DFT results

compound & symmetry & case & theory & largest displacement of a host atom [Å] \\
\hline
Al2Ga3PAs4 & Cm & neutral O interstitial (O_i), 30-atom cell & DFT-r2SCAN & 0.487 \\
Pb2SeTe & Pm & neutral Te interstitial, 24-atom cell & DFT-PBE & 1.499 \\
ZrHf3O8 & Pmm2 & neutral vacancy on the O sublattice (VO) (site 5 of 6), 24-atom cell & DFT-PBE & 0.112 \\
GaPO4 & I-4 & neutral native P interstitial (P_i), 30-atom cell & DFT-PBEsol & 1.736 \\
GeSi5 & P3m1 & neutral Ge interstitial, 36-atom cell & DFT-PBE & 1.431 \\
MoN & P63/mmc & neutral native N interstitial (N_i), 32-atom cell & DFT-PBEsol & 0.775 \\
AlGaP2 & P-4m2 & neutral native P interstitial (P_i), 32-atom cell & DFT-PBEsol & 1.117 \\
Zr3NbO8 & Pmm2 & neutral vacancy on the O sublattice (VO) (site 3 of 6), 24-atom cell & DFT-PBE & 0.329 \\
Hf6O & P-31c & neutral native O interstitial (O_i), 42-atom cell & DFT-r2SCAN & 0.015 \\
SiO2 & P1 & neutral H interstitial (H_i), 24-atom cell & DFT-r2SCAN & 0.006 \\
In2CS & R3m & neutral O interstitial (O_i), 28-atom cell & DFT-PBEsol & 0.899 \\
Mg4NaRb3F12 & Im-3m & neutral Cu interstitial (Cu_i), 40-atom cell & DFT-PBE & 1.132 \\
NbLaBa2O6 & C2/m & neutral native O interstitial (O_i), 30-atom cell & DFT-PBE & 0.842 \\
Nb3HfN4 & P-6m2 & neutral O interstitial (O_i), 32-atom cell & DFT-PBEsol & 0.107 \\
SnSi5 & I-4m2 & neutral F interstitial (F_i), 30-atom cell & DFT-PBEsol & 0.018 \\
MgGeNSb & P3m1 & neutral native Ge interstitial (Ge_i), 36-atom cell & DFT-PBEsol & 3.707 \\
YB6 & Pm-3m & neutral C interstitial, 28-atom cell & DFT-PBEsol & 0.519 \\
Al2InSb3 & I-4m2 & neutral H interstitial (H_i), 30-atom cell & DFT-r2SCAN & 0.613 \\
Mo2W2Se7Te & P3m1 & neutral H interstitial (H_i), 36-atom cell & PBE+D3(BJ) & 0.063 \\
SnCu3 & P63/mmc & neutral H interstitial (H_i), 24-atom cell & DFT-r2SCAN & 0.131 \\
Pd & - & neutral native Pd interstitial (Pd_i), 27-atom cell & DFT-PBE & 0.373 \\
WK2Cl6 & Fm-3m & neutral native Cl interstitial (Cl_i), 36-atom cell & DFT-PBEsol & 0.106 \\
SrBa2Si6 & P-1 & neutral native Sr interstitial (Sr_i), 36-atom cell & DFT-r2SCAN & 0.963 \\
InSb & - & neutral native In interstitial (In_i), 32-atom cell & DFT-PBEsol & 0.223 \\
Na2ZnBr4 & Pnma & neutral Br vacancy (site 1 of 3), 28-atom cell & DFT-PBEsol & 0.203 \\
Ni2PAs & P3m1 & neutral native Ni interstitial (Ni_i), 36-atom cell & DFT-PBEsol & 0.351 \\
InAlPAs & R3m & neutral O interstitial, 28-atom cell & DFT-PBE & 0.463 \\
tetragonal FeTe & - & neutral native Fe interstitial (Fe_i), 32-atom cell & r2SCAN+rVV10 & 0.161 \\
Al2NP & R3m & neutral native N interstitial (N_i), 28-atom cell & DFT-PBEsol & 0.776 \\
Mo & - & neutral O interstitial (O_i), 54-atom cell & DFT-PBEsol & 0.301 \\
PbZr3Hf2 & P-6m2 & neutral native Zr interstitial (Zr_i), 24-atom cell & DFT-PBEsol & 1.751 \\
W4GeSi7 & Amm2 & neutral H interstitial (H_i), 36-atom cell & DFT-r2SCAN & 0.149 \\